Computed values

crystal  case  functional  remark  result
amorphous Ga-Zn oxide (Ga:Zn = 2:1)  O atom (bonded to 2 Ga and 1 Zn at 1.85 to 1.87 Å), defect-free, quenched sample 2  HSE06 on r2SCAN geometries  such values missed their lab check; a learned potential made the glass  ¹⁷O quadrupole coupling C_Q (eQV_zz/h) 5.06 MHz
gas-phase reaction PH2(hmds) → PH2 + hmds  hmds: bis(trimethylsilyl)amido  a collision-limit estimate on PBE0-D3(BJ)  not checked against measurements  log10 of an upper bound on the high-pressure rate constant in s⁻¹ at 200 °C -16.0; log10 of an upper bound on the high-pressure rate constant in s⁻¹ at 300 °C -9.8; log10 of an upper bound on the high-pressure rate constant in s⁻¹ at 400 °C -5.5
amorphous multicomponent oxide with In, Ga and Zn cations in a mole ratio of 4:1:1  O atom (bonded to 3 In and 1 Zn; 3.38 Å from the defect) (the higher in coupling of 2 such) at interstitial H (charge +1; as a hydroxyl; nearest metals In at 2.3 Å, In at 2.6 Å, Zn at 2.6 Å, In at 2.6 Å and In at 2.8 Å)  DFT (r2SCAN)  such values missed their lab check; a learned potential made the glass  ¹⁷O quadrupole coupling C_Q (eQV_zz/h) -1.54 MHz; electric field gradient asymmetry parameter 0.49
gaseous MoMeF2  name: difluoro(methyl)molybdenum  B2GP-PLYP-D3(BJ)//ωB97X-D3(BJ)  not checked against measurements  vertical ionization energy 8.80 eV; first adiabatic ionization energy 8.43 eV; adiabatic electron affinity 1.04 eV; anion vertical electron detachment energy (VEDE) 1.85 eV